Calculated properties

Pd1 Se3 Te4 in R-3m
functional: r2SCAN+rVV10
α_sol (flat surface): 14 %
−ε′/ε″ (633 nm): 1.89
optical reflectance for 633 nm light: 86 %
daylight transmittance at a film thickness of 10 nm: 19 %
difference in reflectivity between polarization directions at a wavelength of 633 nm: 2 points
average interband ε2 from 800 to 2500 nm: 76.9

Ga3 Pd2 Y1 in P6/mmm
functional: DFT-r2SCAN
α_sol (flat surface): 39 %
−ε′/ε″ (800 nm): 0.14
optical reflectance for 800 nm light: 52 %
daylight transmittance at a film thickness of 10 nm: 32 %